Ir3Si2 (P-3m1) by r2SCAN (remark: without LO-TO splitting) => highest phonon wavenumber at q = 0 (without LO–TO splitting) 389 cm⁻¹
F₂O₃Os (P2₁/c, #14) by r²SCAN+rVV10 (remark: without LO-TO splitting) => highest phonon wavenumber at q = 0 (without LO–TO splitting) 1032 cm⁻¹
layered perovskite BaIn₂La₂O₇ by r2SCAN (remark: without LO-TO splitting) => highest phonon wavenumber at q = 0 (without LO–TO splitting) 673 cm⁻¹
C₄H₆CoO₆ (P2₁/c, #14) by r²SCAN+U+rVV10 (remark: without LO-TO splitting) => highest phonon wavenumber at q = 0 (without LO–TO splitting) 3189 cm⁻¹
AlBiO₃ (Pcca, #54) by r2SCAN (remark: without LO-TO splitting) => highest phonon wavenumber at q = 0 (without LO–TO splitting) 823 cm⁻¹
VP4 (C2/c) by r2SCAN (remark: without LO-TO splitting) => highest phonon wavenumber at q = 0 (without LO–TO splitting) 508 cm⁻¹
huntite-type B₄O₁₂Sc₃Y by r2SCAN (remark: without LO-TO splitting) => highest phonon wavenumber at q = 0 (without LO–TO splitting) 1288 cm⁻¹
La₅N₆Y (C2/m, #12) by r2SCAN (remark: has imaginary modes; without LO-TO splitting) => highest phonon wavenumber at q = 0 (without LO–TO splitting) 496 cm⁻¹